HSE06 ΔSCF on r2SCAN+rVV10 geometries run on bare Cu2O(111), F atom (in C2F3O2; bonded to C; one of 3 alike) of reacted CF3COOH (split into C2F3O2 (on Cu) and H (on O)), coverage 0.81 per nm² (remark: its lab check passed, but had no case like this; another termination may be more stable; the surface is metastable, as it has a lower form; includes a rearrangement of the slab; other products may be lower; less sure, as electrons probably drifted into a level that the hole pulls down) finished: core-level F 1s binding energy (from the vacuum level of the adsorbate-free surface, calibrated to one measured line) = 692.90 eV
r2SCAN ΔSCF on r2SCAN+rVV10 geometries run on clean (001)-oriented monoclinic HfO2 surface, F atom (bonded to 2 Hf of the surface; F-surface Hf 2.05 to 2.19 Å) of reacted ClF3 (split into ClF (on O) and 2 × F (on Hf)), θ = 0.95 nm⁻² (remark: its lab check passed, but had no case like this; the surface is metastable, as it has a lower form; other products may be lower) finished: core-level F 1s binding energy (from the vacuum level of the adsorbate-free surface, calibrated to one measured line) = 691.20 eV
r2SCAN ΔSCF on r2SCAN+rVV10 geometries run on pristine W(110), F atom (in F4W; bonded to W) of the adsorbed product of the step WF5* → WF4* + F* (earlier: WF6 dissociates at its bond to F), θ = 0.88 nm⁻² (remark: its lab check passed, but had no case like this; the product may have lower forms) finished: core-level F 1s binding energy (from the Fermi level, calibrated to one measured line) = 684.60 eV
PBEsol ΔSCF on r2SCAN+rVV10 geometries run on pristine Mo(110), F atom (bonded to Ta, and to Mo of the surface; one of 3 alike) of intact adsorbed TaF5, θ = 0.89 nm⁻² (remark: its lab check passed, but had no case like this; partly dissociated, with a bond stretched by over 18%) finished: core-level F 1s binding energy (from the Fermi level, calibrated to one measured line) = 684.98 eV
r2SCAN ΔSCF on r2SCAN+rVV10 geometries run on hydroxylated (010) face of beta-Ga2O3 bearing 5.8 terminal and 5.8 bridging OH groups per square nanometer, F atom (in F5W; bonded to W; accepting an H bond from O; one of 4 alike) of the adsorbed product of the step O-H* + WF6 → O-WF5* + HF, θ = 0.73 nm⁻² (remark: its lab check passed, but had no case like this; the product may have lower forms) finished: core-level F 1s binding energy (from the vacuum level of the adsorbate-free surface, calibrated to one measured line) = 691.03 eV
r2SCAN ΔSCF on r2SCAN+rVV10 geometries run on Cl-covered Si(100)-p(2×1) with all dimers doubly occupied (one Cl per dimer Si), F atom (in F5Ta; bonded to Ta; F-Ta 1.83 Å) of reacted TaF5 (turned into ClF5Ta (with Cl from the slab, on Si)), θ = 0.85 nm⁻² (remark: its lab check passed, but had no case like this; other products may be lower) finished: core-level F 1s binding energy (from the vacuum level of the adsorbate-free surface, calibrated to one measured line) = 691.88 eV
PBEsol ΔSCF on r2SCAN+rVV10 geometries run on clean MgO(100), F atom (bonded to C, and to Mg of the surface; F-C 1.44 Å, F-surface Mg 2.22 Å; one of 2 alike) of intact adsorbed hexafluorobutadiene, θ = 0.71 nm⁻² (remark: its lab check passed, but had no case like this; at best metastable, as a reacted form is lower) finished: core-level F 1s binding energy (from the vacuum level of the adsorbate-free surface, calibrated to one measured line) = 691.04 eV
PBEsol ΔSCF on r2SCAN+rVV10 geometries run on Si0.5Ge0.5(100)-(2×1), with one Cl on each dimer atom, F atom (bonded to Ge of the surface) of reacted NF3 (split into FN (on Ge and Si), F (on Si) and F (on Ge)), coverage 0.82 per nm² (remark: one random arrangement of the alloy; other products may be lower) finished: core-level F 1s binding energy (from the vacuum level of the adsorbate-free surface, calibrated to one measured line) = 689.91 eV
PBEsol ΔSCF on r2SCAN+rVV10 geometries run on clean (-111)-oriented monoclinic ZrO2 surface, F atom (bonded to B, and to Zr of the surface; one of 2 alike) of intact adsorbed BF3, θ = 0.75 nm⁻² (remark: its lab check passed, but had no case like this) finished: core-level F 1s binding energy (from the vacuum level of the adsorbate-free surface, calibrated to one measured line) = 691.14 eV
PBEsol ΔSCF on r2SCAN+rVV10 geometries run on a-SiO2 with F coverage of 4.1 nm⁻², surface F atom (bonded to Si, and to Hf of the adsorbate; 0.1 Å above the adsorbate-free surface's top heavy atom) beside intact adsorbed Hf(MeCp)2Me(OMe), θ = 0.69 nm⁻² (remark: its lab check passed, but had no case like this; one small patch, and a learned potential made the glass; the surface is metastable, as it has a lower form; partly dissociated, with a bond stretched by over 18%) finished: core-level F 1s binding energy (from the vacuum level of the adsorbate-free surface, calibrated to one measured line) = 691.51 eV
PBEsol ΔSCF on r2SCAN+rVV10 geometries run on bare β-Si3N4(0001), F atom (bonded to C; one of 6 alike) of intact adsorbed hexafluoroacetylacetone (enol), coverage 0.67 per nm² (remark: its lab check passed, but had no case like this; the surface is metastable, as it has a lower form; at best metastable, as a reacted form is lower) finished: core-level F 1s binding energy (from the vacuum level of the adsorbate-free surface, calibrated to one measured line) = 693.47 eV
r2SCAN ΔSCF on r2SCAN+rVV10 geometries run on AlN(0001) slab with three F adatoms per four first-layer Al atoms, surface F atom (bonded to Al, and to Ga of the adsorbate; 0.1 Å below the adsorbate-free surface's top heavy atom) beside intact adsorbed GaMe3, θ = 1.00 nm⁻² (remark: its lab check passed, but had no case like this; the slab has an unscreened polarization field; the slab's own field lowers the top's lines by roughly 0.55 eV against the substrate's; at best metastable, as a reacted form is lower; a bond of the surface opens) finished: core-level F 1s binding energy (from the vacuum level of the adsorbate-free surface, calibrated to one measured line) = 692.19 eV
HSE06 ΔSCF on r2SCAN+rVV10 geometries run on bare hexagonal La2O3(0001), F atom (bonded to 3 La of the surface) of reacted HF (split into F (on La) and H (on O)), coverage 0.83 per nm² (remark: its lab check passed, but had no case like this; other products may be lower; a little less sure, as it converged slowly) finished: core-level F 1s binding energy (from the vacuum level of the adsorbate-free surface, calibrated to one measured line) = 687.92 eV
PBEsol ΔSCF on r2SCAN+rVV10 geometries run on pristine wurtzite ZnO(10-10), F atom (in F5W; bonded to W; F-W 1.83 Å; one of 3 alike) of the adsorbed product of the step WF6 → WF5* + F*, θ = 0.75 nm⁻² (remark: its lab check passed, but had no case like this; the product may have lower forms; less sure, as electrons probably drifted into a level that the hole pulls down) finished: core-level F 1s binding energy (from the vacuum level of the adsorbate-free surface, calibrated to one measured line) = 690.91 eV
HSE06 ΔSCF on r2SCAN+rVV10 geometries run on fluorinated bixbyite-type In2O3(111) with 3.4 F atoms/nm² in bridge sites, F atom (in F5Mo; bonded to Mo; one of 3 alike) of reacted MoF6 (split into F5MoO (with O from the slab, on In) and F (on In)), θ = 0.56 nm⁻² (remark: its lab check passed, but had no case like this; other products may be lower; less sure, as electrons probably drifted into a level that the hole pulls down) finished: core-level F 1s binding energy (from the vacuum level of the adsorbate-free surface, calibrated to one measured line) = 691.29 eV
HSE06 ΔSCF run on model of the nitrided Ge(001)–GeO2 interface, added F atom (bonded to 1 Ge at 1.75 Å; 0.3 Å into the Ge from the interface) at a Ge dangling bond (backed by three Ge) with added F (charge 0; 0.7 Å into the Ge from the interface) in a stack (remark: atoms' shifts narrowly missed their lab check; one small model of the interface) finished: core-level F 1s binding energy (from the valence band maximum of Ge, calibrated to one measured line) = 683.94 eV
PBEsol ΔSCF on HSE06 geometries run on amorphous InGaZnO4 capped with amorphous HfO2, added F atom (bonded to 2 Hf at 2.06 to 2.26 Å with an angle of 119°; 2.7 Å into the amorphous HfO2 from the interface) at an O vacancy with added 2 F (charge +2; 0.9 Å into the amorphous HfO2 from the interface) in a stack (remark: atoms' shifts narrowly missed their lab check; one small model of the interface; includes a wider rearrangement of the stack; atoms move off their sites) finished: core-level F 1s binding energy (on a scale that puts the mean O 1s line of the amorphous HfO2 at 531 eV, calibrated to one measured line of each element) = 685.97 eV
RPBE ΔSCF on r2SCAN+rVV10 geometries run on pristine Co(0001), F atom (in F4W; bonded to W, and to Co of the surface; one of 2 alike) of the adsorbed product of the step WF5* → WF4* + F* (earlier: WF6 dissociates at its bond to F), θ = 1.19 nm⁻² (remark: its lab check passed, but had no case like this; the product may have lower forms) finished: core-level F 1s binding energy (from the Fermi level, calibrated to one measured line) = 684.61 eV
r2SCAN ΔSCF on HSE06 geometries run on 4H-SiC with SiO2 films on its polar faces (model 4), added F atom (bonded to 1 H at 0.94 Å; 1.7 Å into the amorphous SiO2 from the interface at the Si face (0001) of 4H-SiC) at a regular C-C bond with added F (charge +1; 0.2 Å into the 4H-SiC from the interface at the Si face (0001) of 4H-SiC) in a stack (remark: atoms' shifts narrowly missed their lab check; one small model of the interface; the passivant doesn't stay bonded at the defect; a bond of the stack has broken; the named bond stays whole, and another breaks) finished: core-level F 1s binding energy (from the valence band maximum of 4H-SiC, calibrated to one measured line) = 685.28 eV
RPBE ΔSCF on r2SCAN+rVV10 geometries run on distorted form of the adsorbate-free c-TaN(100) surface, F atom (bonded to C; one of 2 alike) of intact adsorbed CHF3, θ = 0.65 nm⁻² (remark: its lab check passed, but had no case like this; the thin slab distorts; the surface is metastable, as it has a lower form; the slab is probably too thin, so it may be 0.4 eV off; the hole is probably overscreened in this small cell) finished: core-level F 1s binding energy (from the Fermi level, calibrated to one measured line) = 689.74 eV
HSE06 ΔSCF on r2SCAN+rVV10 geometries run on clean GaAs(110), F atom (in FN; bonded to N) of reacted NF3 (split into FN (on As and Ga) and 2 × F (on Ga)), θ = 0.74 nm⁻² (remark: its lab check passed, but had no case like this; other products may be lower; less sure, as electrons probably drifted into a level that the hole pulls down) finished: core-level F 1s binding energy (from the vacuum level of the adsorbate-free surface, calibrated to one measured line) = 690.03 eV
r2SCAN ΔSCF on r2SCAN+rVV10 geometries run on clean TiN(100), F atom (bonded to C, and to Ti of the surface; one of 2 alike) of intact adsorbed CF2, θ = 0.86 nm⁻² (remark: its lab check passed, but had no case like this) finished: core-level F 1s binding energy (from the Fermi level, calibrated to one measured line) = 686.44 eV
PBEsol ΔSCF on r2SCAN+rVV10 geometries run on clean In0.5Ga0.5As(110), F atom (in F2N; bonded to N; one of 2 alike) of reacted NF3 (split into F2N (on As) and F (on Ga and In)), θ = 0.69 nm⁻² (remark: its lab check passed, but had no case like this; the alloy is an ordered stand-in; other products may be lower; less sure, as electrons probably drifted into a level that the hole pulls down) finished: core-level F 1s binding energy (from the vacuum level of the adsorbate-free surface, calibrated to one measured line) = 690.46 eV
r2SCAN ΔSCF on r2SCAN+rVV10 geometries run on (0001) face of GaN with three quarters of its outermost gallium atoms bound to NH2 and the remainder to NH3, F atom (in C5HF6O2, which has no bond to the surface; bonded to C; one of 6 alike) of reacted hexafluoroacetylacetone (enol) (split into C5HF6O2 (with no bond to the surface) and H (on N)), θ = 0.95 nm⁻² (remark: its lab check passed, but had no case like this; the slab has an unscreened polarization field; the slab's own field lowers the top's lines by roughly 0.2 eV against the substrate's; other products may be lower) finished: core-level F 1s binding energy (from the vacuum level of the adsorbate-free surface, calibrated to one measured line) = 692.08 eV